First-principles data

the aqueous oxidation of the Si-Ge bond of SiH(GeH3)2-GeH3 (a cluster model of SiGe) by H2O2 (3 further explicit waters, etchant at 1 mol/L, one-step oxidation) was studied in PBE0-D3(BJ)/SMD//B3LYP-D4 (remark: this method missed its lab check; ωB97M-V's barriers for Ge and SiGe are far above those from measured etch rates), where its ΔG‡ at 25 °C (maximum rise in G from the reactants or any prior minimum) equals 125.5 kJ/mol and its log₁₀(k_TST/s⁻¹) per bond (25 °C, [etchant] = 1 M) equals -9.2.